First-principles data

Q: What does r²SCAN+D3(BJ)-ATM give for the (010) surface of In3Se2S2 (space group C2/m) (7.7 Å film)?
A: The surface energy is 0.38 J/m².

Q: What does PET-OMat-S (machine-learned potential) give for CoPdNi(100) (space group C2/m, No. 12) (5.3 Å thick film)?
A: The surface energy is 1.75 J/m².

Task: estimate the r²SCAN+D3(BJ) result for CsO₄Br(001) (space group I4₁/amd, No. 141) (7.4 Å thick film).
Answer: surface energy 0.17 J/m²

Q: What does r2SCAN meta-GGA give for Au₇Ag₂In₂(110) (space group C2/m, No. 12) (12.4 Å thick film) (remark: doubtful: the cells may differ in a second way, such as a distortion that only some of them made, so their differences needn't come from the stated change)?
A: The surface energy is 0.84 J/m².

Q: What does PET-OMat-S (machine-learned potential) give for WCo₅Pt₆(010) (space group Cmmm, No. 65) (5.7 Å thick film)?
A: The surface energy is 2.20 J/m².

Task: estimate the PET-MAD-S 1.6 (machine-learned potential) result for the (100) surface of YB (space group Cmcm) (8.8 Å film).
Answer: surface energy 1.90 J/m²

Q: What does DFT (PBEsol) give for ordered AlP₀.₈Sb₀.₂(100) (space group I4̄, No. 82) (8.8 Å thick film)?
A: The surface energy is 1.41 J/m².

Task: estimate the DFT (PBEsol) result for HfRhNiSn(110) (space group F4̄3m, No. 216) (9.0 Å thick film).
Answer: surface energy 1.56 J/m²

Task: estimate the r²SCAN+D3(BJ) result for the (100) surface of In2AlAs3 (space group C2) (6.3 Å film).
Answer: surface energy 0.85 J/m²

Q: What does DFT (PBEsol) give for the (11-20) surface of In4AlP4Sb (space group Cm) (4.2 Å film)?
A: The surface energy is 0.48 J/m².

Q: What does r2SCAN meta-GGA give for Pt₂Ni(100) (space group I4/mmm, No. 139) (6.8 Å thick film)?
A: The surface energy is 2.21 J/m².

Q: What does HSE06 hybrid DFT give for the (100) surface of WTiSiGe3 (space group C2) (10.5 Å film) (remark: doubtful: it includes the strain energy of another functional's geometry)?
A: The surface energy is 1.60 J/m².

Task: estimate the r²SCAN+SOC result for Li₂CuSn₂(101) (space group I4₁/amd, No. 141) (8.6 Å thick film).
Answer: surface energy 0.75 J/m²

Task: estimate the BLYP result for the (101) surface of Co8Al (space group I4/mmm) (9.4 Å film) (remark: doubtful: it includes the strain energy of another functional's geometry).
Answer: surface energy 2.15 J/m²

Q: What does SevenNet-0 (machine-learned potential) give for Zr₂NiP₂(101̄0) (space group P6₃/mmc, No. 194) (6.5 Å thick film)?
A: The surface energy is 1.73 J/m².

Task: estimate the PET-OMat-S (machine-learned potential) result for Ag₂HgGeS₃Se(010) (space group Cm, No. 8) (7.9 Å thick film).
Answer: surface energy 0.21 J/m²

Task: estimate the WC result for BaTeS₃(001) (space group Pnma, No. 62) (5.5 Å thick film) (remark: doubtful: it includes the strain energy of another functional's geometry).
Answer: surface energy 0.32 J/m²

Q: What does r²SCAN+SOC give for ScAuIn(112̄0) (space group P6̄m2, No. 187) (4.7 Å thick film) (remark: doubtful: it includes the strain energy of another functional's geometry)?
A: The surface energy is 1.11 J/m².

Q: What does r²SCAN+D3(BJ)+SOC give for AgCdInS₃(010) (space group Cm, No. 8) (6.1 Å thick film) (remark: doubtful: it includes the strain energy of another functional's geometry)?
A: The surface energy is 0.59 J/m².

Q: What does r2SCAN meta-GGA give for the (010) surface of Pd5Zn6 (space group C2/m) (12.8 Å film)?
A: The surface energy is 1.17 J/m².

Task: estimate the DFT (PBEsol) result for NbRhAs₂(001) (space group Pnma, No. 62) (12.7 Å thick film).
Answer: surface energy 2.13 J/m²

Task: estimate the DFT (PBEsol) result for the (10-11) surface of D019 Fe3Ge (space group P63/mmc) (6.0 Å film).
Answer: surface energy 2.36 J/m²

Q: What does r²SCAN+rVV10 give for the (010) surface of Ca2Fe2Ge2N (space group C2/m) (7.9 Å film) (remark: doubtful: it includes the strain energy of another functional's geometry)?
A: The surface energy is 1.79 J/m².

Q: What does MACE-MPA-0 (machine-learned potential) give for Ti₄Nb₃(101) (space group I4/mmm, No. 139) (9.7 Å thick film)?
A: The surface energy is 1.90 J/m².

Q: What does DFT-LDA give for Ag₄Al(110) (space group I4/m, No. 87) (13.5 Å thick film) (remark: doubtful: it includes the strain energy of another functional's geometry)?
A: The surface energy is 1.41 J/m².

Task: estimate the MACE-MPA-0 (machine-learned potential) result for Sr₂GdO₄(010) (space group Pbam, No. 55) (15.1 Å thick film).
Answer: surface energy 0.79 J/m²

Q: What does DFT (PBEsol) give for the (100) surface of CaPt3Si (space group I4mm) (6.0 Å film)?
A: The surface energy is 1.54 J/m².

Task: estimate the DFT (PBEsol) result for YAgSSe(101̄1) (space group R3̄m, No. 166) (11.2 Å thick film).
Answer: surface energy 0.80 J/m²

Task: estimate the r²SCAN+SOC result for Hf₂PdH₂(101) (space group I4/mmm, No. 139) (9.2 Å thick film) (remark: doubtful: it includes the strain energy of another functional's geometry).
Answer: surface energy 1.99 J/m²

Q: What does SevenNet-0 (machine-learned potential) give for PdNiSn₂(101̄0) (space group P3̄m1, No. 164) (13.9 Å thick film)?
A: The surface energy is 0.71 J/m².

Task: estimate the vdW-DF3-opt1 result for La₂S₃(010) (space group C2/m, No. 12) (18.9 Å thick film) (remark: doubtful: it includes the strain energy of another functional's geometry).
Answer: surface energy 0.52 J/m²

Q: What does PET-MAD-S 1.6 (machine-learned potential) give for SrGeF(112̄0) (space group R3̄m, No. 166) (6.1 Å thick film)?
A: The surface energy is 0.67 J/m².